DFT results

ZrCr2N3 in P-3m1 (on the lattice of ZrTi2N3) was studied in optB86b-vdW, where its magnetic moment per atom equals 0.84 μB/atom.
Within PBEsol, Sr2HfTiO6 in Amm2 (-1.6% biaxial strain in the (010) plane) (remark: doubtful) is found to have a strain energy Es of 7.173 meV per atom.
Al2AsSb in P3m1 was studied in PET-OMat-S+D3(BJ) (machine-learned potential), where its VRH shear modulus G equals 31.34 GPa, its VRH Young's modulus equals 80.37 GPa, its elastic stiffness coefficient c11 equals 105.9 GPa, its elastic stiffness coefficient c12 equals 43.26 GPa, its elastic stiffness coefficient c13 equals 32.23 GPa and its elastic stiffness coefficient c33 equals 127.3 GPa.
Pd3PtGe2Si2 in Pm (+0.5% uniaxial strain along [100]) was studied in PBE, where its volume equals 16.0 A^3/atom.
Within PBE, TiGeO4 in No. 65 is found to have a volume of 10.3 A^3/atom.
Within r2SCAN, B2Al3P4As in R3m is found to have a calculated band gap Eg of 0.80 eV.
Within LAK, a sheet of HfZrS4 is found to have an electron affinity of 5.14 eV.
MnF2 in No. 136 (in the unit cell of FeF2) was studied in PBEsol, where its nearest-neighbor distance averaged over all atoms equals 2.007 Å and its mean Mn-site bond distance (CN = 6) equals 2.065 Å.
Within PBEsol, InGaN2 in P3m1 is found to have an electron band mass of 0.05 m_e.
ZnCdSi2O6 in No. 146 (+3% axial strain along [1-100] at fixed cross-section) was studied in PBEsol (remark: doubtful), where its reciprocal of the direction-averaged inverse hole effective mass equals 2.131 m_e.
AlIn3N4 in No. 8 (under biaxial strain of +1.5% in the (001) plane) was studied in r2SCAN, where its volume equals 14.4 A^3/atom.
WReO6 in P4/mmm was studied in PET-OMat-S (machine-learned potential), where its VRH shear modulus G equals 134.7 GPa, its VRH Young's modulus equals 337.2 GPa, its elastic stiffness coefficient c11 equals 601.2 GPa, its elastic stiffness coefficient c12 equals 41.64 GPa, its elastic stiffness coefficient c13 equals 37.72 GPa and its elastic stiffness coefficient c33 equals 597.9 GPa.
As measured, TiO2 (tetragonal (γ)) has a formation enthalpy of -944 kJ/mol (298 K). TiO2 in No. 137 was studied in LAK, where its heat of formation equals -3.27 eV per atom.
Within PET-OMAD-S (machine-learned potential), LaSc2 in No. 227 (remark: without LO-TO splitting) is found to have a maximum zone-center phonon frequency (no LO-TO splitting) of 148 cm⁻¹.
Sc2AlN3 in Immm (+6.75% shear strain between [001] and [100]) was studied in PET-OMAD-S (machine-learned potential) (remark: without LO-TO splitting), where its maximum zone-center phonon frequency (no LO-TO splitting) equals 678 cm⁻¹.
WTaN2 in No. 187 (in the unit cell of TaNbN2) was studied in PBEsol, where its electronic density of states near the Fermi level (within about 0.2 eV) equals 0.447 states/eV per atom and its ⟨vF⟩ equals 5.225 10⁵ m/s.
Within revPBE, ZrCu in No. 221 (remark: doubtful) is found to have a magnetic moment per atom of 0.20 μB/atom.
Within PET-OMat-S (machine-learned potential), Cs2PdI6 in Fm-3m is found to have a VRH shear modulus G of 4.33 GPa, a VRH Young's modulus of 10.86 GPa, an elastic stiffness coefficient c11 of 11.34 GPa, an elastic stiffness coefficient c12 of 5.41 GPa, an elastic stiffness coefficient c44 of 5.57 GPa and a VRH Poisson's ratio of 0.255.
Within PBEsol, V3P2Se3 in P-62m is found to have a magnetic moment per atom of 0.27 μB/atom.
A nanosheet of Mo3WS8 (uniaxial strain εxx = +1.5%, x ∥ shortest lattice vector) was studied in r2SCAN, where its electron affinity equals 4.41 eV.
InSc5N6 in No. 10 was studied in PBEsol, where its heat of formation equals -1.71 eV per atom.
AlScBi2O6 in No. 123 was studied in r2SCAN, where its electron band mass equals 0.19 m_e.
Within r2SCAN, W2NbTaC2N2 in No. 25 (under biaxial strain of +3% in the (001) plane) (remark: doubtful) is found to have a strain energy Es of 47.53 meV per atom.
Within PBEsol, In3P2Sb in No. 156 (under biaxial strain of +1% in the (0001) plane) is found to have a calculated band gap Eg of 0.00 eV.